Computed values

## amorphous SiO2 with 4.1 OH per nm², reaction [C3H8Si]H* + RuO4 → [C3H8Si]ORuO2(OH)* at a full inhibitor layer of (dimethylamino)trimethylsilane (bound by SiMe3(NMe2) + H* → SiC3H9* + C2H7N; 2.8 per nm²), less one molecule per cell,, 1.45 nm² cell, gas at 10 Pa
transition-state theory on r2SCAN+rVV10 results
remark: not checked against measurements; one patch of a glass that a learned potential made; the slab has a lower form; with estimated vibrations
Arrhenius activation energy of the reaction from the adsorbed state (250 °C): 1.22 eV
log10 of the prefactor of the reaction from the adsorbed state in s⁻¹ (250 °C): 11.6
log10 of the rate constant of the reaction from the adsorbed state in s⁻¹ (250 °C): -0.2
log10 of the reverse rate constant in s⁻¹ (250 °C): -2.2
log10 of the reaction probability per collision (250 °C): -11.9

## amorphous Si3N4 with 4.3×10¹⁴ cm⁻² NH2 and 4.3×10¹⁴ cm⁻² NH, reaction [C5H9O2]* + Mo(CO)6 → [C5H9O2]Mo(CO)5* + CO at a full inhibitor layer of pivalic acid (bound by tBuCOOH + NH2* → C5H9O2* + NH3; 3.4 per nm²), less one molecule per cell,, in-plane cell area 1.16 nm², pressure of the gas 10 Pa
transition-state theory on HSE06-D3(BJ)//r2SCAN+rVV10 results
remark: not checked against measurements; its edge-sharing tetrahedra may be unusually reactive; one patch of a glass that a learned potential made; the slab has a lower form; with estimated vibrations
Arrhenius activation energy of the reaction from the adsorbed state (250 °C): 1.41 eV
log10 of the rate constant of the reaction from the adsorbed state in s⁻¹ (250 °C): -1.0
log10 of the reverse rate constant in s⁻¹ (250 °C): 8.4
log10 of the reaction probability per collision (250 °C): -12.2